Calculated properties

DFT-LDA predicts that Na$_{4}$In$_{4}$As$_{3}$P (space group P1, #1) (remark: doubtful: it includes the strain energy of another functional's geometry) has an energy of formation of -0.33 eV/atom. DFT (PBEsol) predicts that BaCaZnNSb (space group P2$_{1}$/m, #11) has an energy of formation of -0.81 eV/atom.